DFT results

At the PET-OMat-S (machine-learned potential) level, As₂Nb₃P₂Ta (Cm) shows a bulk modulus B of 177 GPa. According to MACE-MPA-0 (machine-learned potential), BaNb₂O₆Sr (P4/mmm) has a bulk modulus B of 163 GPa. According to PBE, Be (Im-3m) has a bulk modulus B of 122 GPa. As measured, Be (hcp, P63/mmc) has a bulk modulus of 110 GPa (298 K, annealed). According to SevenNet-0 (machine-learned potential), ordered HgSe₀.₇₅Te₀.₂₅ (P3m1) has a bulk modulus B of 39 GPa. According to r2SCAN, AuCu3-type In₃Sc has a bulk modulus B of 64 GPa. According to PBE, δ-TaN (Fm-3m) has a bulk modulus B of 333 GPa. Experiment gives TaN (phase not stated) a bulk modulus of 288 GPa. At the GFN1-xTB (tight binding) level, N₈Si₅Zr (Pm) shows a bulk modulus B of 153 GPa. At the PBEsol level, Sn2GeS3 (P-3m1) shows a bulk modulus B of 65 GPa.